## aqueous conversion of [Co(C2H4NO2)3]⁻ (octahedral, quartet, ligand bound by 3 amine N and 3 carboxyl O) to [Co(C2H4NO2)3(H2O)]⁻ (octahedral, quartet, ligand bound by 3 amine N and 2 carboxyl O), balanced by liquid water; ligand, in any protonation state: glycinate
PBE0-D3(BJ)/SMD//B3LYP-D4 with no outer waters results
remark: not checked against measurements
ΔG° at 25 °C: 25.6 kJ mol⁻¹

## the aqueous conversion of [La(C4H5O6)(H2O)7]²⁺ (square antiprismatic, singlet, ligand bound by 1 carboxyl O, protonated at alcohol O ×2 and carboxyl O) to [La(C4H5O6)(H2O)5]²⁺ (square antiprismatic, singlet, ligand bound by 2 alcohol OH and 1 carboxyl O, protonated at carboxyl O and coordinated alcohol O ×2), balanced by liquid water; ligand, in any protonation state: L-tartrate
LC-ωPBE-D3(BJ)/SMD//B3LYP-D4 with no outer waters results
remark: not checked against measurements
ΔG° at 25 °C: -11.6 kJ mol⁻¹

## the aqueous conversion of [WO2(C2H3O2)2(OH)(H2O)]⁻ (octahedral, singlet, ligand bound by 2 carboxyl O) to [WO2(C2H3O2)2(OH)]⁻ (octahedral, singlet, ligand bound by 3 carboxyl O), balanced by liquid water; ligand, in any protonation state: acetate
ωB97M-V/SMD//B3LYP-D4 with 12 explicit outer waters and a learned potential's vibrations results
remark: not checked against measurements; unsure by about 10 kJ/mol
ΔG° at 25 °C: 15.0 kJ mol⁻¹

## aqueous conversion of [Ge(H3SiO4)2(OH)4]²⁻ (octahedral, singlet, ligand bound by 2 O, protonated at O ×6) to [Ge(H2SiO4)2(OH)2]²⁻ (trigonal bipyramidal, singlet, ligand bound by 3 O, protonated at O ×4), balanced by liquid water; ligand, in any protonation state: silicate
ωB97M-V/SMD//B3LYP-D4 with no outer waters results
remark: not checked against measurements
ΔG° at 25 °C: 10.9 kJ mol⁻¹

## aqueous conversion of [Ce(H2PO4)2(H2O)6]⁺ (square antiprismatic, doublet, ligand bound by 2 phosphoryl O, protonated at phosphoryl O ×4) to [Ce(H2PO4)2(H2O)5]⁺ (pentagonal bipyramidal, doublet, ligand bound by 2 phosphoryl O, protonated at phosphoryl O ×4), balanced by liquid water; ligand, in any protonation state: phosphate
LC-ωPBE-D3(BJ)/SMD//B3LYP-D4 with no outer waters results
remark: not checked against measurements
ΔG° at 25 °C: 14.9 kJ mol⁻¹

## aqueous conversion of [Fe(C2H7NO)(OH)(H2O)2]⁺ (distorted trigonal bipyramidal, quintet, ligand bound by 1 alcohol OH and 1 amine N, protonated at coordinated alcohol O) to [Fe(C2H7NO)(OH)(H2O)3]⁺ (trigonal bipyramidal, quintet, ligand bound by 1 amine N, protonated at alcohol O), balanced by liquid water; ligand, in any protonation state: ethanolamine
ωB97M-V/SMD//B3LYP-D4 with no outer waters results
remark: not checked against measurements
ΔG° at 25 °C: 13.5 kJ mol⁻¹

## aqueous conversion of [Mg(C2O4)(OH)(H2O)3]⁻ (octahedral, singlet, ligand bound by 2 carboxyl O) to [Mg(C2O4)(OH)(H2O)2]⁻ (trigonal bipyramidal, singlet, ligand bound by 2 carboxyl O), balanced by liquid water; ligand, in any protonation state: oxalate
PBE0-D3(BJ)/SMD//B3LYP-D4 with no outer waters results
remark: not checked against measurements
ΔG° at 25 °C: -2.0 kJ mol⁻¹

## aqueous conversion of [WO2(C7H4O3)(OH)(H2O)]⁻ (distorted octahedral, singlet, ligand bound by 1 carboxyl O and 1 phenolic O) to [WO2(C7H4O3)(OH)]⁻ (trigonal bipyramidal, singlet, ligand bound by 1 carboxyl O and 1 phenolic O), balanced by liquid water; ligand, in any protonation state: salicylate
PBE0-D3(BJ)/SMD//B3LYP-D4 with no outer waters results
remark: not checked against measurements
ΔG° at 25 °C: -3.6 kJ mol⁻¹

## the aqueous conversion of [Hf(C5H9NO2)(OH)4(H2O)] (octahedral, singlet, ligand bound by 1 carboxyl O, protonated at amine N) to [Hf(C5H8NO2)(OH)3(H2O)] (octahedral, singlet, ligand bound by 1 amine N and 1 carboxyl O), balanced by liquid water; ligand, in any protonation state: L-prolinate
ωB97M-V/SMD//B3LYP-D4 with no outer waters results
remark: not checked against measurements
ΔG° at 25 °C: -12.8 kJ mol⁻¹

## aqueous conversion of [Co(C4H5O6)(H2O)4]²⁺ (octahedral, singlet, ligand bound by 1 alcohol OH and 1 carboxyl O, protonated at alcohol O, carboxyl O and coordinated alcohol O) to [Co(C4H5O6)(H2O)5]²⁺ (octahedral, quintet, ligand bound by 1 carboxyl O, protonated at alcohol O and carboxyl O ×2), balanced by liquid water; ligand, in any protonation state: L-tartrate
r²SCAN-D4/SMD//B3LYP-D4 with no outer waters results
remark: not checked against measurements
ΔG° at 25 °C: 83.6 kJ mol⁻¹

## aqueous conversion of [Te(C2HO4)(OH)3] (seesaw, singlet, ligand bound by 1 carboxyl O, protonated at carboxyl O) to [Te(C2O4)(OH)2(H2O)] (square pyramidal, singlet, ligand bound by 2 carboxyl O), balanced by liquid water; ligand, in any protonation state: oxalate
ωB97M-V/SMD//B3LYP-D4 with no outer waters results
remark: not checked against measurements
ΔG° at 25 °C: 8.5 kJ mol⁻¹

## aqueous conversion of [Ce(CH4N2O)(H2O)7]³⁺ (dodecahedral, doublet, ligand bound by 1 carbonyl O) to [Ce(CH4N2O)(H2O)8]³⁺ (capped square antiprismatic, doublet, ligand bound by 1 carbonyl O), balanced by liquid water; ligand, in any protonation state: urea
ωB97M-V/SMD//B3LYP-D4 with no outer waters results
remark: not checked against measurements
ΔG° at 25 °C: -1.8 kJ mol⁻¹

## aqueous conversion of [TaO(C7H4O3)(OH)2(H2O)]⁻ (distorted octahedral, singlet, ligand bound by 1 carboxyl O and 1 phenolic O) to [Ta(C7H4O3)(OH)4]⁻ (octahedral, singlet, ligand bound by 1 carboxyl O and 1 phenolic O), balanced by liquid water; ligand, in any protonation state: salicylate
PBE0-D3(BJ)/SMD//B3LYP-D4 with no outer waters results
remark: not checked against measurements
ΔG° at 25 °C: -0.2 kJ mol⁻¹

## aqueous conversion of [Zr(H3SiO4)2(OH)3(H2O)]⁻ (distorted octahedral, singlet, ligand bound by 2 O, protonated at O ×6) to [Zr(H3SiO4)2(OH)3]⁻ (trigonal bipyramidal, singlet, ligand bound by 2 O, protonated at O ×6), balanced by liquid water; ligand, in any protonation state: silicate
LC-ωPBE-D3(BJ)/SMD//B3LYP-D4 with no outer waters results
remark: not checked against measurements
ΔG° at 25 °C: -1.7 kJ mol⁻¹

## the aqueous conversion of [TeO2(C2H3O2)(OH)3]²⁻ (octahedral, singlet, ligand bound by 1 carboxyl O) to [TeO3(C2H3O2)(OH)]²⁻ (trigonal bipyramidal, singlet, ligand bound by 1 carboxyl O), balanced by liquid water; ligand, in any protonation state: acetate
PBE0-D3(BJ)/SMD//B3LYP-D4 with no outer waters results
remark: not checked against measurements
ΔG° at 25 °C: 8.0 kJ mol⁻¹

## aqueous conversion of [Pb(C2H7NO)2(H2O)]²⁺ (roughly square pyramidal, singlet, ligand bound by 2 alcohol OH and 2 amine N, protonated at coordinated alcohol O ×2) to [Pb(C2H7NO)2]²⁺ (seesaw, singlet, ligand bound by 2 alcohol OH and 2 amine N, protonated at coordinated alcohol O ×2), balanced by liquid water; ligand, in any protonation state: ethanolamine
PBE0-D3(BJ)/SMD//B3LYP-D4 with no outer waters results
remark: not checked against measurements
ΔG° at 25 °C: -5.0 kJ mol⁻¹

## aqueous conversion of [Mg(C10H12N2O8)(H2O)]²⁻ (pentagonal bipyramidal, singlet, ligand bound by 2 amine N and 4 carboxyl O) to [Mg(C10H12N2O8)]²⁻ (octahedral, singlet, ligand bound by 2 amine N and 4 carboxyl O), balanced by liquid water; ligand, in any protonation state: ethylenediaminetetraacetate
ωB97M-V/SMD//B3LYP-D4 with 12 explicit outer waters and a learned potential's vibrations results
remark: not checked against measurements; unsure by about 10 kJ/mol
ΔG° at 25 °C: 5.0 kJ mol⁻¹

## aqueous conversion of [Ga(C10H13N2O8)(H2O)] (octahedral, singlet, ligand bound by 2 amine N and 3 carboxyl O, protonated at carboxyl O) to [Ga(C10H13N2O8)] (octahedral, singlet, ligand bound by 2 amine N and 4 carboxyl O, protonated at carboxyl O), balanced by liquid water; ligand, in any protonation state: ethylenediaminetetraacetate
PBE0-D3(BJ)/SMD//B3LYP-D4 with no outer waters results
remark: not checked against measurements
ΔG° at 25 °C: 0.2 kJ mol⁻¹

## aqueous conversion of [Ti(C5H7O2)2(H2O)2]²⁺ (octahedral, singlet, ligand bound by 4 carbonyl O) to [Ti(C5H7O2)2(H2O)3]²⁺ (capped trigonal prismatic, singlet, ligand bound by 4 carbonyl O), balanced by liquid water; ligand, in any protonation state: acetylacetonate
PBE0-D3(BJ)/SMD//B3LYP-D4 with no outer waters results
remark: not checked against measurements
ΔG° at 25 °C: 24.0 kJ mol⁻¹

## aqueous conversion of [Ta(C6H4O2)2(OH)2]⁻ (distorted octahedral, singlet, ligand bound by 4 phenolic O) to [Ta(C6H4O2)(C6H5O2)(OH)3]⁻ (octahedral, singlet, ligand bound by 3 phenolic O, protonated at phenolic O), balanced by liquid water; ligand, in any protonation state: catecholate
r²SCAN-D4/SMD//B3LYP-D4 with no outer waters results
remark: not checked against measurements
ΔG° at 25 °C: 25.8 kJ mol⁻¹

## aqueous conversion of [FeI(H2O)5]⁺ (octahedral, quintet) to [FeI(H2O)4]⁺ (trigonal bipyramidal, quintet), balanced by liquid water
ωB97M-V/SMD//B3LYP-D4 with no outer waters results
remark: not checked against measurements
ΔG° at 25 °C: 10.0 kJ mol⁻¹

## aqueous conversion of [TiO(C4H6O5)(H2O)4]²⁺ (distorted octahedral, singlet, ligand bound by 1 carboxyl O, protonated at alcohol O and carboxyl O ×2) to [Ti(C4H4O5)(H2O)4]²⁺ (octahedral, singlet, ligand bound by 1 alcohol O and 1 carboxyl O, protonated at carboxyl O), balanced by liquid water; ligand, in any protonation state: L-malate
ωB97M-V/SMD//B3LYP-D4 with no outer waters results
remark: not checked against measurements
ΔG° at 25 °C: -6.1 kJ mol⁻¹

## the aqueous conversion of [Fe(C5H7O2)(OH)(H2O)3] (octahedral, quintet, ligand bound by 2 carbonyl O) to [Fe(C5H7O2)(OH)(H2O)2] (trigonal bipyramidal, quintet, ligand bound by 2 carbonyl O), balanced by liquid water; ligand, in any protonation state: acetylacetonate
ωB97M-V/SMD//B3LYP-D4 with 12 explicit outer waters and a learned potential's vibrations results
remark: not checked against measurements; unsure by about 10 kJ/mol
ΔG° at 25 °C: 12.0 kJ mol⁻¹

## aqueous conversion of [Ce(C2H4O7P2)(H2O)4]⁻ (roughly pentagonal bipyramidal, doublet, ligand bound by 3 phosphoryl O, protonated at alcohol O) to [Ce(C2H5O7P2)(OH)(H2O)4]⁻ (capped octahedral, doublet, ligand bound by 2 phosphoryl O, protonated at alcohol O and phosphoryl O), balanced by liquid water; ligand, in any protonation state: 1-hydroxyethane-1,1-diphosphonate
ωB97M-V/SMD//B3LYP-D4 with no outer waters results
remark: not checked against measurements
ΔG° at 25 °C: 27.8 kJ mol⁻¹